First-principles data

removal of one bromine atom from an isolated CBrI2 molecule to leave CI2
functional: PBE0-D3(BJ)//ωB97X-D3(BJ)
remark: not checked against measurements
0 K bond dissociation energy: 2.65 eV

gas-phase dissociation Al(nPr)Cl2 → Al(nPr)Cl + Cl
functional: CCSD(T)//ωB97X-D3(BJ)
remark: not checked against measurements
0 K bond dissociation energy: 5.10 eV

ZnCl + O2CH dissociation channel of the isolated ZnCl(O2CH) molecule
functional: CCSD(T)//ωB97X-D3(BJ)
remark: not checked against measurements
0 K bond dissociation energy: 4.74 eV

removal of one chlorine atom from an isolated HfClBr3 molecule to leave HfBr3
functional: ωB97M-V//ωB97X-D3(BJ)
remark: not checked against measurements
0 K bond dissociation energy: 5.21 eV